Formula & Space group & Case & Functional & Remark & Calculated bandgap energy [eV] \\
\hline
cubic MoRb4S4 & P-43m & - & HSE06@PBE & doubtful: the k-points may have missed a band edge, or a crossing of bands & 1.44 \\
Al$_5$W(10$\bar{1}$0) surface & P6$_3$22 & 12.8 Å thick & revPBE & - & 0.00 \\